Computed values

Si (Fd-3m), cleavage through a sheet of S on Si sites in the (111) plane, 1.95 S per nm² or 1 per 4 primitive cells of the plane, neutral cell, cut between atomic planes 2.36 Å apart; DFT (r2SCAN) (remark: on a k-mesh that may miss the band edges); calculated band gap of the widely separated, unrelaxed cleaved halves: 0.00 eV